First-principles data

* InGeTaO6 in P42nm: DFT-r2SCAN total magnetic moment per atom 0.0 Bohr magnetons per atom